Simulation summary

- LuIn3 [Pm-3m], Sc-on-Lu substitution, 1-in-8 replacement: PBE (remark: doubtful: it includes the strain energy of another functional's geometry) substitution energy 0.03 eV